Calculated properties

r2SCAN+rVV10 gives GeC (space group P-3) (remark: the magnetic order is undecided) a net magnetization of 0.03 μB/atom.

r2SCAN+U predicts that Ni$_{2}$Ga$_{2}$O$_{5}$ (space group No. 5) has a theoretical energy gap of 2.46 eV.

r²SCAN predicts that the (111) LiO$_{2}$ surface (space group No. 66) has a surface formation energy of 0.38 J/m².

r²SCAN gives MgZrO3 (space group R3c) a net magnetization of 0.00 μB/atom.

HSE06+TS (on r2SCAN+rVV10's structures) predicts that α-Bi$_{2}$Te$_{3}$ (scheme: MBD-FI, parts: layers) has an interlayer binding energy at the HSE06+TS level of 16.6 meV/Å^2.

r²SCAN predicts that the (10-13) Ba$_{3}$Sn$_{4}$Ge$_{2}$ surface (space group No. 156) has a surface formation energy of 0.58 J/m².

r²SCAN predicts that ScTa$_{3}$N$_{6}$ (space group No. 26) has a heat of formation of -1.30 eV atom⁻¹.

GGA-PBEsol gives NbMnC (space group P4/nmm) a maximum local moment m$_{max}$ of 1.50 Bohr magnetons, a magnetization of 0.00 T, an abs(P(E$_{F}$)) of 0.00 % and a magnetic energy difference ΔE = E$_{other}$ − E$_{FM}$ (lowest-energy other order) of -34 meV per magnetic atom.

r²SCAN predicts that U₂ZnO₆ (space group P321) has a net magnetization of 0.00 μB/atom.

r²SCAN predicts that Lu$_{2}$FeCoC$_{2}$ (space group No. 115) has a crystallographic density D$_{x}$ of 9.31 g/cm3, an energy above the lowest-energy combination of other phases of 61 meV/atom, a cohesive energy (E$_{coh}$) of 5.90 eV atom⁻¹ and a density of states at the Fermi level of 0.35 per eV per atom.

HSE predicts that PbFe2O4 (space group Ama2) has a net magnetization of 0.00 μB/atom.

r²SCAN predicts that TaMn$_{2}$AlC$_{2}$ (space group No. 194) has a net magnetization of 0.00 μB/atom.

r²SCAN gives the (011) TaPtCu surface (space group No. 62) a work function Φ of 3.92 eV.

r²SCAN predicts that Fe2Rh3Si (space group P4/mmm) has a shear elastic modulus of 87 GPa and a Young's modulus of 229 GPa.

r²SCAN predicts that the (001) CsK$_{2}$NaGe$_{2}$Si$_{2}$ surface (space group No. 62) has a surface formation energy of 0.23 J/m².

r²SCAN gives Cu$_{2}$VO$_{5}$ (space group No. 58) a mean atomic volume of 13.0 Å3/atom.

r²SCAN gives VCoB4 (space group R-3m) a shear elastic modulus of 209 GPa and a Young's modulus of 507 GPa.

r2SCAN+rVV10 gives YCuAlP (space group No. 129) a mean atomic volume of 18.8 Å3/atom.

r2SCAN+rVV10 gives LiMoAsS (space group R3m) a shear elastic modulus of 55 GPa and a Young's modulus of 135 GPa.

r²SCAN gives Sn$_{2}$C (space group No. 156) (remark: the magnetic order is undecided) a maximum local moment m$_{max}$ of 0.20 Bohr magnetons, a magnetization of 0.01 T and an abs(P(E$_{F}$)) of 2 %.

GGA-PBEsol gives ZrNb3Fe8 (space group P-4m2) a shear elastic modulus of 101 GPa and a Young's modulus of 262 GPa.

r2SCAN+rVV10 gives Sc$_{3}$Se$_{3}$S (space group No. 8) a heat of formation of -2.04 eV atom⁻¹.

r2SCAN+U gives Ac$_{4}$NiMn$_{3}$O$_{12}$ (space group No. 12) a crystallographic density D$_{x}$ of 8.88 g/cm3 and an energy above the lowest-energy combination of other phases of 0 meV/atom.

r2SCAN+rVV10 predicts that BiFeO$_{3}$ (space group No. 9) has a net magnetization of 0.00 μB/atom. Measurements on BiFeO3 (perovskite) find a saturation moment per atom of 0.01 μB (in a saturating field, 5 K, weak ferromagnetism of canted antiferromagnet, epitaxial film, SQUID magnetometry).